{"formula": "Si0.5Ge0.5(001)/SiO2 interface with Si0.5Ge0.5 pseudomorphically strained to Si", "case": "Si dangling bond (backed by two Si and one Ge, a model of the Pb1 centre) near the interface, 1.0 Å into the Si0.5Ge0.5 from interface 1, total charge 0, reaction: Si• + HF → Si-F + H", "xc": "HISS", "remark": "one path at one site in one model; a route with other bond changes is lower; the released atom ends up bonded, not free; not checked against measurements", "energy at the top of the minimum-energy path relative to the unreacted neutral dangling bond and isolated HF [eV]": 1.87}
{"formula": "Ga DB (As_2O back-bonded) near Al2O3/GaAs(001) with Ga termination", "case": "0.8 Å into the GaAs from interface 1, the upper cation-terminated (001) face of GaAs against Al2O3, total charge 0, reaction: among the atoms of Ga• + HF, a step that breaks As-Ga, Al-O and F-H and forms Al-F", "xc": "LC-ωPBE", "remark": "one path at one site in one model; a more direct path may be much lower; an end point may not be fully relaxed; not checked against measurements", "energy at the top of the minimum-energy path relative to the unreacted neutral dangling bond and isolated HF [eV]": 0.15}